1. AlN(10-10) with one OH on each surface Al atom and one H on each surface N atom, C atom (bonded to 3 H and Al; one of 3 alike) of intact adsorbed AlMe3, surface coverage 1.08 nm⁻²: r2SCAN+rVV10 (remark: the surface is metastable, as it has a lower form) shortest bond length C-H 1.09 Å, longest bond length C-H 1.10 Å, bond length C-Al 1.99 Å, height above the adsorbate-free surface's top heavy atom 1.8 Å